DFT results

Within rSCAN, LiAgSe in Cmme is found to have a mean atomic volume of 21.6 Å³ per atom.
rhombohedral Ba$_2$CoAl in R3m, no. 160 (on the lattice of Ba2CoGa) was studied in r2SCAN meta-GGA (remark: without LO-TO splitting), where its highest phonon wavenumber at q = 0 (without LO–TO splitting) equals 275 cm⁻¹.
Within DFT (PBEsol), rhombohedral In$_2$ScAlO$_6$ in R-3, no. 148 is found to have a Debye characteristic temperature from elastic data of 571.1 K.
rhombohedral C$_2$GeSi$_7$ in R3m, no. 160 was studied in SevenNet-0 (machine-learned potential), where its C$_{44}$ equals 39.94 GPa, its Poisson's ratio from the Hill-averaged bulk and shear moduli equals 0.319, its empirical-model Hv equals 5.896 GPa, its v$_L$ (polycrystal) equals 6.888 km s⁻¹, its S-wave velocity of the polycrystalline material equals 3.552 km s⁻¹ and its Debye characteristic temperature from elastic data equals 472.5 K.
hexagonal NaSnN in P6$_3$mc, no. 186 was studied in rev-vdW-DF2, where its lowest zone-centre optic mode frequency (negative when imaginary) equals 35.77 cm⁻¹.
Ba3SrN4Cl2 in P1 was studied in DFT (PBEsol), where its v$_L$ (polycrystal) equals 3.920 km s⁻¹, its S-wave velocity of the polycrystalline material equals 2.142 km s⁻¹ and its Debye characteristic temperature from elastic data equals 254.8 K.
Within DFT (PBEsol), tetragonal Zn$_4$O$_3$S in I-42m, no. 121 (at 8 GPa) is found to have a mean atomic volume of 12.6 Å³ per atom.
Within PET-OMat-S (machine-learned potential), monoclinic MgAgInTe$_3$ in Cm, no. 8 (remark: without LO-TO splitting) is found to have a highest phonon wavenumber at q = 0 (without LO–TO splitting) of 244 cm⁻¹.